Simulation summary

When the Br_i defect in cubic ZrN (zirconium nitride) (space group Fm-3m, No. 225) (Br on the N site with the host atom pushed off it, p(HBr) = p(H2) = 1 bar, assuming no compound formation) is calculated with r²SCAN (remark: not checked against measurements; the small cell strains the interstitial, raising its energy), the common logarithm of the equilibrium Br-to-host atom ratio in solid solution at 100 °C is -132.7, the common logarithm of the equilibrium Br-to-host atom ratio in solid solution at 400 °C is -75.8 and the common logarithm of the equilibrium Br-to-host atom ratio in solid solution at 800 °C is -49.3.